First-principles data

- Hg₃Al₃S₃IBr₂ (#157): HSE03 (remark: doubtful: it includes the strain energy of another functional's geometry) ΔH_mix relative to HgAlSBr (P3m1) and HgAlSI (P3m1) 1.738 meV/atom